Computed values

Calculations on Mg2PtSi2 (C2/m, monoclinic) with r2SCAN yield an EFG V_zz (Pt) of 19.9 ×10²¹ V/m² and a η of the EFG at Pt of 0.42.
Calculations on TiN (001) deposited on TiO2 (100) (rutile type) with r2SCAN+rVV10 (remark: this method failed a lab check: a work of adhesion's change between two substrates) yield an interface separation energy of 1.30 J/m2, a W_adh (upper limit 2 × metal surface energy) of 1.30 J/m2 and an angle of contact of 98 °.
Calculations on the point defect H_i in BaAgAs (P6_3/mmc, hexagonal) with DD-RSH-CAM (remark: further charges may be stable) yield a transition level ε(+1/-1) measured from the VBM of 0.03 eV and a transition level ε(+1/-1) measured down from the CBM of 0.67 eV.
Calculations on Tb2Au2In (P4/mbm, tetragonal) with r2SCAN yield an EFG V_zz (Au) of 21.4 ×10²¹ V/m², a η of the EFG at Au of 0.53, a size of the Au NMR quadrupolar coupling C_Q of 283 MHz and a highest Au NQR frequency of 148 MHz.
Calculations on Nb on Mo's site in scheelite-type CaMoO4 (I41/a) (in the growth that favours it most) with r2SCAN with HSE06 band edges (remark: further charges may be stable) yield a defect formation energy ΔH_D,q (q = +1, E_F = E_V) of 0.64 eV, a defect formation energy ΔH_D,q (q = 0, E_F = E_V) of 1.77 eV and a defect formation energy ΔH_D,q (q = -1, E_F = E_V) of 3.21 eV.
With evGW0, we obtain for chalcopyrite AgGaSe2 (I-42d, tetragonal) (single point on the r2SCAN geometry) a calculated E_gap of 1.81 eV. In experiments on AgGaSe2 (I-42d), the band gap is 1.8 eV.
Calculations on mobile holes (h⁺) in Sr3CaHf4O12 (Pm, monoclinic) with HSE06 + spin-orbit coupling yield a maximum PF/τ at 900 K of 42 ×10¹⁰ W/(m K² s).
Calculations on A-site-ordered perovskite LaCu3Fe4O12 (at 300 kelvin) with r2SCAN+U yield an upper cut-off frequency enclosing 50% of the integrated spectral thermal conductivity κ(ω) of 66 cm⁻¹ and an upper cut-off frequency enclosing 90% of the integrated spectral thermal conductivity κ(ω) of 183 cm⁻¹.
With HSE06 + spin-orbit coupling, we obtain for the In0.875Ga0.125As0.25P0.75/In0.25Al0.75P0.625Sb0.375 interface, (001) orientation, at the in-plane lattice constant of InP (remark: the electron barrier from the first layer into the second and hole barrier from the first layer into the second missed their lab checks) a conduction band discontinuity ΔE_c (positive if higher in In0.25Al0.75P0.625Sb0.375) of 0.600 eV.
With HSE06 + spin-orbit coupling, we obtain for Ta3AlC2 MAX phase a thermoelectric power of the undoped crystal parallel to the c axis at room temperature of 9 uV/K, a thermoelectric power of the undoped crystal parallel to the c axis at 600 K of 9 uV/K and a thermoelectric power of the undoped crystal parallel to the c axis at 900 K of 3 uV/K.
Calculations on Cs2NbAt2Br4 (I4/mmm, tetragonal) with r2SCAN+rVV10 yield an avg. Bader vol. (Cs) of 38.7 Å³, an avg. Bader vol. (Nb) of 14.3 Å³, an avg. Bader vol. (At) of 49.8 Å³ and an avg. Bader vol. (Br) of 38.2 Å³.
Calculations on CoPt12Ga3 (P4/mmm, tetragonal) with r2SCAN + spin-orbit coupling yield a magnetocrystalline anisotropy energy per unit volume of 0.25 MJ/m³ and an E_MCA of 0.37 meV per magnetic atom.
Calculations on La2Cu (I4/mmm, tetragonal) with r2SCAN yield a size of the Cu NMR quadrupolar coupling C_Q of 6.86 MHz and a highest Cu NQR frequency of 3.43 MHz.
Calculations on Ag2Al2SnS6 (C2/m, monoclinic) (at 300 kelvin) with r2SCAN yield an upper cut-off frequency enclosing 50% of the integrated spectral thermal conductivity κ(ω) of 72 cm⁻¹ and an upper cut-off frequency enclosing 90% of the integrated spectral thermal conductivity κ(ω) of 179 cm⁻¹.
Calculations on Zr2VAu (P4/mmm, tetragonal) with r2SCAN yield a T_N of 188 K, a magnetic transition temperature from mean-field theory (MFT) of 236 K, a Weiss constant θ of 90 K, a width of the magnon spectrum of 123 meV and a largest spin-wave velocity of 19 km/s.
Calculations on Fm-3m BaS(100) on P41212 SiO2(001) with r2SCAN+rVV10 yield a work of separation per unit area of 0.54 J/m2 and an interfacial dipole of -1.39 eV.